DFT results

PBEsol gives Ba2Ag2Cu2SeS3 [Cm] a transverse wave speed c$_T$ in a polycrystalline solid of 1.891 km s⁻¹ and a Debye temperature (elastic) of 227.1 K.
MACE-MPA-0+D3(BJ) (machine-learned potential) gives Bi$_5$S$_5$SbTe$_4$ [Cm, no. 8] a transverse wave speed c$_T$ in a polycrystalline solid of 1.478 km s⁻¹ and a Debye temperature (elastic) of 159.5 K.
PET-OMAD-S (machine-learned potential) predicts that OsP$_{12}$Ru$_2$ [P1, no. 1] has a transverse wave speed c$_T$ in a polycrystalline solid of 4.138 km s⁻¹ and a Debye temperature (elastic) of 549.9 K.
SevenNet-l3i5 (machine-learned potential) predicts that Zn4Si3GeAs8 [C2] has a transverse wave speed c$_T$ in a polycrystalline solid of 2.118 km s⁻¹ and a Debye temperature (elastic) of 249.7 K.
r²SCAN gives Mg$_3$SSe$_4$Zn$_2$ [C2, no. 5] a transverse wave speed c$_T$ in a polycrystalline solid of 2.415 km s⁻¹ and a Debye temperature (elastic) of 279.3 K.
HSE06 gives Al$_2$Ca$_2$F$_2$GeO$_8$Si [C2, no. 5] a transverse wave speed c$_T$ in a polycrystalline solid of 4.481 km s⁻¹ and a Debye temperature (elastic) of 663.5 K.
MACE-MPA-0 (machine-learned potential) predicts that BiBrClO$_4$SbSr$_2$ [Pm, no. 6] has a transverse wave speed c$_T$ in a polycrystalline solid of 1.831 km s⁻¹ and a Debye temperature (elastic) of 214.8 K.
PBEsol gives BrCaI$_2$K [P2$_1$/m, no. 11] a transverse wave speed c$_T$ in a polycrystalline solid of 1.011 km s⁻¹ and a Debye temperature (elastic) of 98.23 K.
PBEsol predicts that C$_6$IrN$_2$P$_4$RhSr$_6$ [Pm, no. 6] has a transverse wave speed c$_T$ in a polycrystalline solid of 2.012 km s⁻¹ and a Debye temperature (elastic) of 243.5 K.
r²SCAN gives Pt$_2$Ti$_3$V$_3$ [R32, no. 155] a transverse wave speed c$_T$ in a polycrystalline solid of 3.276 km s⁻¹ and a Debye temperature (elastic) of 443.8 K.
SevenNet-l3i5 (machine-learned potential) gives Al$_3$GaIr$_2$Zr$_2$ [Cm, no. 8] a transverse wave speed c$_T$ in a polycrystalline solid of 1.502 km s⁻¹ and a Debye temperature (elastic) of 197.4 K.
PET-OMat-S (machine-learned potential) gives Hf3Zr3Fe8In2 [Cm] a transverse wave speed c$_T$ in a polycrystalline solid of 2.840 km s⁻¹ and a Debye temperature (elastic) of 378.6 K.
PBEsol gives BaIrO$_6$Sc [P312, no. 149] a transverse wave speed c$_T$ in a polycrystalline solid of 2.325 km s⁻¹ and a Debye temperature (elastic) of 313.0 K.
WC predicts that AlMg$_2$NaS$_2$Se$_2$ [Fmm2, no. 42] has a transverse wave speed c$_T$ in a polycrystalline solid of 2.047 km s⁻¹ and a Debye temperature (elastic) of 236.2 K.
SevenNet-0 (machine-learned potential) predicts that Fe$_5$MnPd$_2$Ti$_8$ [I4/mmm, no. 139] has a transverse wave speed c$_T$ in a polycrystalline solid of 2.289 km s⁻¹ and a Debye temperature (elastic) of 322.5 K.
HSE06 predicts that AsPd$_2$Ru$_2$Sb [P-4m2, no. 115] has a transverse wave speed c$_T$ in a polycrystalline solid of 2.458 km s⁻¹ and a Debye temperature (elastic) of 320.9 K.
SevenNet-0 (machine-learned potential) gives BaS$_2$Se$_2$Sr$_5$Te$_2$ [Pm, no. 6] a transverse wave speed c$_T$ in a polycrystalline solid of 2.151 km s⁻¹ and a Debye temperature (elastic) of 221.2 K.
MACE-MPA-0 (machine-learned potential) gives Ga$_4$GeSe$_2$Si [I-4, no. 82] a transverse wave speed c$_T$ in a polycrystalline solid of 2.079 km s⁻¹ and a Debye temperature (elastic) of 240.1 K.
SevenNet-l3i5 (machine-learned potential) gives Cu$_8$PbPt$_6$Sn [P-1, no. 2] a transverse wave speed c$_T$ in a polycrystalline solid of 1.573 km s⁻¹ and a Debye temperature (elastic) of 216.0 K.
MACE-MPA-0 (machine-learned potential) gives Al$_8$Ni$_3$Rh [Pm-3m, no. 221] a transverse wave speed c$_T$ in a polycrystalline solid of 3.225 km s⁻¹ and a Debye temperature (elastic) of 428.8 K.
PBEsol gives Ba$_4$GeMg$_4$Si$_3$ [Pm, no. 6] a transverse wave speed c$_T$ in a polycrystalline solid of 2.450 km s⁻¹ and a Debye temperature (elastic) of 269.3 K.
MACE-MPA-0+D3(BJ) (machine-learned potential) gives As$_4$Ga$_3$In$_3$P$_2$ [C222, no. 21] a transverse wave speed c$_T$ in a polycrystalline solid of 2.345 km s⁻¹ and a Debye temperature (elastic) of 267.8 K.
r²SCAN gives Mo$_6$NiRh [Pm-3, no. 200] a transverse wave speed c$_T$ in a polycrystalline solid of 3.143 km s⁻¹ and a Debye temperature (elastic) of 427.0 K.
PBEsol gives TiMnO4 [P2/c] (remark: not the ground state) a transverse wave speed c$_T$ in a polycrystalline solid of 4.802 km s⁻¹ and a Debye temperature (elastic) of 751.8 K.
PET-OMat-S (machine-learned potential) gives AgScZn$_4$ [P6$_3$mc, no. 186] a transverse wave speed c$_T$ in a polycrystalline solid of 1.825 km s⁻¹ and a Debye temperature (elastic) of 241.0 K.
MACE-MPA-0 (machine-learned potential) predicts that AgMg$_4$Pd$_5$Pt$_2$ [C2/m, no. 12] has a transverse wave speed c$_T$ in a polycrystalline solid of 2.148 km s⁻¹ and a Debye temperature (elastic) of 283.6 K.
r²SCAN predicts that Al$_2$HfN$_2$Zr$_5$ [Amm2, no. 38] has a transverse wave speed c$_T$ in a polycrystalline solid of 3.788 km s⁻¹ and a Debye temperature (elastic) of 482.4 K.
EAM (force field) gives Mo2W3Al [Cm] a transverse wave speed c$_T$ in a polycrystalline solid of 2.833 km s⁻¹ and a Debye temperature (elastic) of 373.2 K.
PET-OMat-S (machine-learned potential) gives BaSr2CaS4 [Cmmm] a transverse wave speed c$_T$ in a polycrystalline solid of 2.926 km s⁻¹ and a Debye temperature (elastic) of 317.8 K.
AM05 predicts that AgAu$_3$Sb$_4$Sn$_4$ [P-43m, no. 215] has a transverse wave speed c$_T$ in a polycrystalline solid of 0.890 km s⁻¹ and a Debye temperature (elastic) of 102.7 K.
PBEsol gives MgMnBi2S4Cl2 [C2/m] (remark: not the ground state) a transverse wave speed c$_T$ in a polycrystalline solid of 2.183 km s⁻¹ and a Debye temperature (elastic) of 258.5 K.
Stillinger-Weber (force field) gives Zn₂Hg₂SeTe₂S [P1] a transverse wave speed c$_T$ in a polycrystalline solid of 1.815 km s⁻¹ and a Debye temperature (elastic) of 201.5 K.